- PbLa2Se4 (I-42d), (100) surface: r2SCAN+rVV10 surface formation energy 0.62 J/m^2
- Ti₂W₈Se₁₃S₁₆ (P-1): DFT-HSE06 calculated band gap 1.09 eV